{"compound": "orthorhombic CsBe6Si9P15", "space_group": "Cmcm, orthorhombic", "method": "r2SCAN+rVV10", "elongation of the equilibrium shape": 1.05, "flatness of the equilibrium shape": 3.37, "share of the equilibrium shape on its main form of face [%]": 64, "mean surface energy of the equilibrium shape [J/m²]": 0.71, "formation energy of a 5 nm particle [eV per atom]": -0.286, "sphericity of the equilibrium shape": 0.70}
{"compound": "trigonal CuPt2Se6", "space_group": "P-31m, trigonal", "system": "neutral Se-site vacancy (V_Se)", "method": "r2SCAN+D4", "change of the net moment by a vacancy [μB]": 0.00}
{"compound": "Ba3Mo2O9", "space_group": "P63/mmc", "method": "r2SCAN+U", "volume [Å³ per atom]": 16}
{"compound": "monoclinic CsSbO2", "space_group": "C2/c, monoclinic", "system": "Sn substitutional on Sb (Sn_Sb)", "method": "the study of a defect (r2SCAN+rVV10, against HSE06's band edges)", "defect's formation energy in mid-gap, under the growth that favours it [eV]": 0.93}
{"compound": "pyrite-type SiO2", "space_group": "Pa-3", "system": "(211) surface", "method": "DFT-r2SCAN", "surface energy [J/m²]": 0.5, "experiment": "SiO2 (amorphous): mean surface energy = 0.26 J/m² (296 K, total surface energy (enthalpy), heat of solution)"}
{"compound": "hexagonal TiNiRh2", "space_group": "P63/mmc, hexagonal", "method": "DFT-r2SCAN", "bulk modulus [GPa]": 231}
{"compound": "rhombohedral AgAl31O48", "space_group": "R3, rhombohedral", "method": "DFT-HSE06", "theoretical band gap [eV]": 2.4}
{"compound": "tetragonal TbVSi", "space_group": "P4/nmm, tetragonal", "method": "DFT-r2SCAN", "bulk modulus [GPa]": 101}